1. 3/4-ML F-covered AlN(0001) (ML = one F per top Al) after uptake of 6.0 HF per nm², 1.00 nm² cell: r2SCAN+rVV10 (remark: a rebuilt layer, which a real surface needn't reach; the polar slab has an unscreened field) initial-state mean Bader charge of the surface aluminum atoms that go on to bond 1 added F 2.52 e, mean Bader charge of surface Al bonded to 1 added F, after modification 2.55 e, average intact back-bond distance to F and N prior to modification, for surface Al subsequently coordinated by 1 added F 1.877 Å, ⟨d⟩ after modification (intact back bonds to F and N, surface Al with 1 added F) 1.937 Å
2. bare Ge(100), with buckled dimers (p(2×2)), surface Ge atom (bonded to 3 Ge, and to I of the adsorbate; 0.7 Å below the adsorbate-free surface's top heavy atom; one of 4 alike) beside reacted SiI4 (split into I2Si (on Ge) and 2 × I (on Ge)), coverage 0.78 per nm²: HSE06 ΔSCF on r2SCAN+rVV10 geometries (remark: its lab check passed, but had no case like this; a 3p hole stands in for the 3d one; other products may be lower) E_B(Ge 3d5/2) (adsorbate-free surface E_vac = 0, calibrated to one experimental line) 34.13 eV, Ge 3d5/2 BE shift from the substrate signal 0.31 eV
3. β-Si3N4 in P63/m, Al on Si's site next to Si on N's site, on the N site with 3 Si neighbours at a mean 1.73 Å, net spin 0 μB at charge 0 and 1 μB at charge -1, in a metastable form at charge -1: DD-r2SCAN (remark: one charge is never the lowest (negative U); the pair isn't bound at some charges; such values missed their lab check) PL band width W(0 K) for electron capture by the 0 state 0.50 eV, emission FWHM at 0 K for hole capture in charge state -1 0.43 eV
4. cubic ordered Mg0.125Zn0.875Se in F-43m, Co replacing Mg, an ordered alloy: r2SCAN number of unpaired electrons (q = +1) 4, number of unpaired electrons (q = 0) 3, number of unpaired electrons (q = -1) 2, local magnetic moment on the Co atom in charge state +1, within its PAW sphere 2.52 μB, local magnetic moment on the Co atom in charge state 0, within its PAW sphere 2.43 μB, local magnetic moment on the Co atom in charge state -1, within its PAW sphere 1.87 μB